AgZr₈ (I4/mmm, tetragonal) by r²SCAN => Drude plasma frequency 4.20 eV, rms electron group velocity at EF 3.09 ×10⁵ m/s, figure of merit ρ0λ 9.24 ×10⁻¹⁶ Ω m², ωp,min 3.00 eV, ħω_p (max) 5.91 eV, electrical resistivity times electron mean free path (ρ·λ) for transport along the best axis 4.79 ×10⁻¹⁶ Ω m²
AlHf₂Zn₃ (Pmm2, orthorhombic) by r²SCAN => Drude plasma frequency 3.91 eV, rms electron group velocity at EF 4.97 ×10⁵ m/s, figure of merit ρ0λ 16.4 ×10⁻¹⁶ Ω m², ωp,min 3.43 eV, ħω_p (max) 4.73 eV, electrical resistivity times electron mean free path (ρ·λ) for transport along the best axis 11.6 ×10⁻¹⁶ Ω m²
I₃La₄Pt₂ (P3̄m1, trigonal) by r²SCAN+rVV10 => Drude plasma frequency 1.97 eV, rms electron group velocity at EF 2.63 ×10⁵ m/s, figure of merit ρ0λ 34.8 ×10⁻¹⁶ Ω m², ωp,min 0.45 eV, ħω_p (max) 2.39 eV, electrical resistivity times electron mean free path (ρ·λ) for transport along the best axis 23.7 ×10⁻¹⁶ Ω m²
LaPdPt2Si2 (P-3m1) by r²SCAN => Drude plasma frequency 4.81 eV, rms electron group velocity at EF 6.32 ×10⁵ m/s, figure of merit ρ0λ 16.4 ×10⁻¹⁶ Ω m², ωp,min 1.64 eV, ħω_p (max) 5.78 eV, electrical resistivity times electron mean free path (ρ·λ) for transport along the best axis 11.7 ×10⁻¹⁶ Ω m²
Mg2Ag5Ga4 (P-1) by r²SCAN => Drude plasma frequency 5.28 eV, rms electron group velocity at EF 8.86 ×10⁵ m/s, figure of merit ρ0λ 16.6 ×10⁻¹⁶ Ω m², ωp,min 4.66 eV, ħω_p (max) 5.77 eV, electrical resistivity times electron mean free path (ρ·λ) for transport along the best axis 14.3 ×10⁻¹⁶ Ω m²
Pd₂SiZr (Cmcm, orthorhombic) by r²SCAN => Drude plasma frequency 3.70 eV, rms electron group velocity at EF 3.75 ×10⁵ m/s, figure of merit ρ0λ 14.7 ×10⁻¹⁶ Ω m², ωp,min 3.06 eV, ħω_p (max) 4.07 eV, electrical resistivity times electron mean free path (ρ·λ) for transport along the best axis 13.0 ×10⁻¹⁶ Ω m²
Al₅BaPd₃ (Cmcm, orthorhombic) by r²SCAN => Drude plasma frequency 4.21 eV, rms electron group velocity at EF 5.65 ×10⁵ m/s, figure of merit ρ0λ 17.5 ×10⁻¹⁶ Ω m², ωp,min 2.54 eV, ħω_p (max) 5.63 eV, electrical resistivity times electron mean free path (ρ·λ) for transport along the best axis 10.9 ×10⁻¹⁶ Ω m²
MnSi₂Ti₈ (Immm, orthorhombic) by r²SCAN => Drude plasma frequency 1.83 eV, rms electron group velocity at EF 1.72 ×10⁵ m/s, figure of merit ρ0λ 28.4 ×10⁻¹⁶ Ω m², ωp,min 1.31 eV, ħω_p (max) 2.29 eV, electrical resistivity times electron mean free path (ρ·λ) for transport along the best axis 19.6 ×10⁻¹⁶ Ω m²